First-principles data

Within LAK on r2SCAN geometries, an O atom (bonded to 3 In and 1 Zn at 1.96 to 2.27 Å) in amorphous In-Ga-Zn-O (In:Ga:Zn = 1:1:2) (defect-free quenched configuration #3) (remark: such values missed their lab check; a learned potential made the glass; the sign means little, as η is near 1) is found to have a ¹⁷O NMR quadrupolar coupling parameter C_Q of -1.44 MHz.